First-principles data

CoCp2 adsorbed on bare Ta(110), molecular adsorption, coverage 0.81 nm⁻² by rev-vdW-DF2 (remark: the same calculation in r2SCAN+rVV10 missed its lab check; partly dissociated, with a bond stretched by over 18%; at best metastable, as a reacted form is lower in r2SCAN+rVV10) → energy of adsorption, negative when adsorption is favorable -5.11 eV